[PBEsol+SOC] LiFeF6 in R-3, +5.4% shear strain between [0001] and [11-20]: magnetization M = 0.4 Bohr magnetons per atom